We ran r²SCAN+rVV10 on La2Ga2Te (space group R-3m) and found that its formation energy is -1.28 eV atom⁻¹.

We ran r²SCAN+U on Cu2Fe3Sb(PO4)6 (space group P1) and found that its formation energy is -2.04 eV atom⁻¹.

We ran r²SCAN on orthorhombic MnPt6Zn5 (space group Cmmm) and found that its formation energy is -0.65 eV atom⁻¹.

We ran r²SCAN on trigonal Ba4O12RhTi3 (space group P3m1) and found that its formation energy is -3.02 eV atom⁻¹.

We ran r²SCAN+rVV10 on Rb2PdS2 (space group Immm) and found that its formation energy is -1.07 eV atom⁻¹.

We ran r²SCAN on Cu6AuZn (space group P-6m2) and found that its formation energy is -0.04 eV atom⁻¹.

We ran r²SCAN on Ba2Rh4Ge5 (space group Cmcm) and found that its formation energy is -0.71 eV atom⁻¹.

We ran r²SCAN+U on Li2Cu2IrO6 (space group C2/m) and found that its formation energy is -1.20 eV atom⁻¹.

When K2Cu2UTe4 (space group C2/m) is calculated with r²SCAN+rVV10, the formation energy is -0.87 eV atom⁻¹.

We ran r²SCAN on tetragonal Ac2Ga7Mg (space group P-4m2) and found that its formation energy is -0.54 eV atom⁻¹.

We ran r²SCAN on orthorhombic F6HHgNa2 (space group Pnnm) and found that its formation energy is -2.06 eV atom⁻¹.

When monoclinic Ag3Cl8Hg2 (space group C2/m) is calculated with r²SCAN+rVV10, the formation energy is -0.69 eV atom⁻¹.

When tetragonal Al3PtSc4 (space group P4/mmm) is calculated with r²SCAN, the formation energy is -0.69 eV atom⁻¹.

When tetragonal AgSe4SiSn (space group I-4) is calculated with r²SCAN+rVV10, the formation energy is -0.30 eV atom⁻¹.

We ran r²SCAN on orthorhombic CuNi2Pd2 (space group Cmmm) and found that its formation energy is 0.06 eV atom⁻¹.

We ran r²SCAN on RbK2AlF6 (space group P21/c) and found that its formation energy is -3.41 eV atom⁻¹.

When monoclinic IrNiO6Zn2 (space group P21/c) is calculated with r²SCAN+U, the formation energy is -1.21 eV atom⁻¹.

We ran r²SCAN on tetragonal HfPd6Zn (space group P4/mmm) and found that its formation energy is -0.63 eV atom⁻¹.

When tetragonal CuGa3Ti4 (space group P4/mmm) is calculated with r²SCAN, the formation energy is -0.42 eV atom⁻¹.

When orthorhombic Ca6GaZn2 (space group Immm) is calculated with r²SCAN, the formation energy is -0.22 eV atom⁻¹.

When orthorhombic CsF2NpS (space group Cmcm) is calculated with r²SCAN, the formation energy is -3.00 eV atom⁻¹.

We ran r²SCAN on tetragonal Au5CaGa2Y (space group P4/mmm) and found that its formation energy is -0.58 eV atom⁻¹.

We ran r²SCAN+rVV10 on monoclinic Cs3GaSe3 (space group P21/c) and found that its formation energy is -1.31 eV atom⁻¹.

We ran r²SCAN+U+rVV10 on tetragonal Cl6MnNaTl2 (space group I4/m) and found that its formation energy is -1.40 eV atom⁻¹.

When tetragonal AmBa4O5 (space group I4) is calculated with r²SCAN, the formation energy is -2.75 eV atom⁻¹.

When tetragonal Br5Cs2HfI (space group I4mm) is calculated with r²SCAN+rVV10, the formation energy is -1.84 eV atom⁻¹.

When triclinic H2I4Mn (space group P-1) is calculated with r²SCAN+U+rVV10, the formation energy is -0.33 eV atom⁻¹.

We ran r²SCAN on ZrTi2Ni4P4 (space group Pm) and found that its formation energy is -1.03 eV atom⁻¹.

We ran r²SCAN on Ca2Pt5Ge3 (space group Ibam) and found that its formation energy is -0.83 eV atom⁻¹.

When Y2Hf5Ir3 (space group Cmc21) is calculated with r²SCAN, the formation energy is -0.72 eV atom⁻¹.

We ran r²SCAN on rhombohedral GaK4O8Sc3 (space group R-3m) and found that its formation energy is -2.72 eV atom⁻¹.

When hexagonal RhSnY (space group P-62m) is calculated with r²SCAN, the formation energy is -0.95 eV atom⁻¹.